DFT results

Task: estimate the r2SCAN result for La3Zn3HfTaO12 in Ia-3.
Answer: volume per atom 13.5 Å³ per atom

Q: What does vdW-DF3-opt2 give for Li2(NH3)Te in C2/m?
A: The volume per atom is 14.4 Å³ per atom.

Task: estimate the r2SCAN result for CaN9 in P-1.
Answer: bulk elastic modulus 21 GPa

Task: estimate the r2SCAN result for ScHf5S8 in Cm.
Answer: magnetic moment per atom 0.00 Bohr magnetons per atom

Task: estimate the r2SCAN result for Li5Mo7N12 in C2/m (remark: the magnetic order is undecided).
Answer: magnetic moment per atom 0.04 Bohr magnetons per atom

Q: What does r2SCAN give for the (0001) surface plane of HfTi2C2 in P-3m1?
A: The work function φ is 4.51 eV.

Task: estimate the the study of a defect (r2SCAN+rVV10, against HSE06's band edges) result for Pd on Ag's site in Ag4Hg3Sn2Se9 in P1.
Answer: defect formation energy at mid-gap under the most favorable growth conditions 1.19 eV

Q: What does r2SCAN give for MnFe4NiAl4 in R3m?
A: The enthalpy of formation is -0.26 eV atom⁻¹.

Task: estimate the r2SCAN+rVV10 result for the (100) surface of V2Te3 in C2/m.
Answer: surface energy γ 0.37 J m-2

Task: estimate the r2SCAN result for Ag3TaO4 in I-43m.
Answer: ρ 8.79 g/cm^3, energy relative to competing phases 81 meV/atom and E_coh 4.86 eV atom⁻¹

Task: estimate the HSE06 with spin-orbit coupling result for Ga3Al5Sb8 in P-4.
Answer: calculated E_gap 1.21 eV

Task: estimate the r2SCAN result for KW7Si6N18 in C2/m.
Answer: enthalpy of formation -0.91 eV atom⁻¹